Simulation summary

When Pb2CGe (R3m, rhombohedral) is calculated with optB86b-vdW, the computed energy band gap is 0.00 eV.
We ran GW (G0W0 from PBE) on ordered Sn0.5Ge0.5O2 (Cmmm, orthorhombic) and found that its computed energy band gap is 2.18 eV.
We ran GGA-PBEsol on Mo2SSe2Te (P3m1, trigonal) ((0001) in-plane biaxial strain of -1.5%) and found that its computed energy band gap is 0.35 eV.
When unstrained WSe2 (P63/mmc) is measured, the band gap is 1.16 eV (single crystal, indirect, photocurrent spectroscopy). When 2H-WSe2 (P63/mmc) (+3% biaxial strain in the (0001) plane) is calculated with PBE0@PBE, the computed energy band gap is 1.90 eV.
We ran HSE06@PBE on Mg2CdZnO4 (P3m1, trigonal) (P3m1 ordering, 30% unlike pairs) and found that its computed energy band gap is 2.16 eV.
When Pd2Pt2GeSi3 (Pm) (on the lattice of Pd2Ni2GeSi3) is calculated with r²SCAN+rVV10, the computed energy band gap is 0.00 eV.
Experimentally, Ba0.5Sr0.5TiO3 (alloy, Pm-3m) has an optical gap of 3.05 eV (film, spin-coated at 5500 rpm on Si, annealed at 850 C, Tauc plot from reflectance). We ran GGA-PBE on BST 50/50 (BaSrTi2O6) (P4/mmm, tetragonal) ([001] axis strained uniaxially by -1.5%) and found that its computed energy band gap is 1.76 eV.
We ran HSE on LiMnS2 (C2/m, monoclinic) (remark: not the ground state) and found that its computed energy band gap is 0.00 eV.
When AlCo3 (P-6m2, hexagonal) is calculated with WC, the computed energy band gap is 0.00 eV.
When B6AlSb7 (Cm, monoclinic) is calculated with DFT-LDA, the computed energy band gap is 0.25 eV.
We ran HSE on Li2SrTa2Te7 (I4/mmm, tetragonal) and found that its computed energy band gap is 0.00 eV.
When unstrained ZnS (β, F-43m) is measured, the band gap is 3.6 eV (0 K). We ran GGA-PBEsol on zinc-blende ZnS (F-43m, cubic) (+1.5% biaxial strain parallel to (110), zero out-of-plane strain) and found that its computed energy band gap is 1.91 eV.
When TaSiC2 (P3m1, trigonal) ((0001) in-plane biaxial strain of +1.5%) is calculated with GGA-PBE, the computed energy band gap is 0.00 eV.
We ran HSE06@PBE on SnSi2O6 (C2, monoclinic) and found that its computed energy band gap is 5.07 eV.
When KAuTe5 (Ibam, orthorhombic) is calculated with HSE06@PBE, the computed energy band gap is 0.89 eV.
When Y2GaAlN4 (P3m1) is calculated with HSEsol, the computed energy band gap is 2.20 eV.